Calculated properties

a free-standing (001) film of 6 cation layers cut from polar orthorhombic (Pca21) HfO2, polar axis c, 1×2 cell, with 2 × (OH⁻ added on the positive face and H⁺ added on the negative face), doped with 2 Sc for Hf and 1 O vacancy per 52 Å² cell, dopants in the outermost cation layer at the polarization's negative face
functional: PBEsol on r2SCAN+rVV10 geometries
remark: the same calculation in r2SCAN+rVV10 missed its lab check
segregation energy from the film's middle (negative if favorable): -0.327 eV per Sc